{"compound": "Au-In compound Au8In", "space_group": "C2/m", "system": "(100) surface, 17.2 Å thin film", "method": "PBEsol", "work function [eV]": 5.00}
{"compound": "Gd-Fe compound GdFe2", "space_group": "Fd-3m", "system": "neutral vacant Gd site, 24-atom supercell", "method": "PBEsol+DMFT", "largest lasting moment of a d shell in the paramagnet [μB]": 1.462, "largest instantaneous moment of a d shell [μB]": 2.221}